Computed values

HSE06 run on Pt2 Si1 Sr1 (11-20) surface (P6222), 4.1 Å film finished: work function Φ = 3.09 eV
LDA run on Co1 Hf3 (Cmcm), neutral vacancy on the Hf sublattice (14-fold site), 24-atom cell finished: density of states within about 0.4 eV of the Fermi energy = 1.172 states/eV per atom
PBEsol run on Au3 Ba4 Zn1 (Pmm2), In-for-Zn substitution, 1 in 4 finished: substitutional energy = -0.36 eV
r2SCAN run on Pd2Ag2Al (I4/mmm), (110) surface, 8.2 Å film finished: work function Φ = 4.46 eV